Simulation summary

1. (Sr, Ta) co-doped monoclinic ZrO₂ (P21/c) with 6.25% Sr and 12.5% Ta on the cation sites, stress-free, one quasi-random Zr26Ta4Sr2O64 cell: r2SCAN+rVV10 Z*(Ta), mean 6.19 e, Z*(Zr), mean 5.33 e, Z*(Sr), mean 2.63 e, Z*(O), mean -2.64 e
2. tetragonal (P42/nmc) Hf0.5Zr0.5O2 with Ca on 6.25% of the cation sites and Ta on 12.5% of the cation sites, stress-free, one quasi-random Hf13Zr13Ta4Ca2O64 cell: r2SCAN+rVV10 (remark: the tetragonal cell is distorted, and is tetragonal only on average) Z*(Ta), mean 6.25 e, Z*(Hf), mean 5.27 e, Z*(Zr), mean 5.37 e, Z*(Ca), mean 2.54 e, Z*(O), mean -2.63 e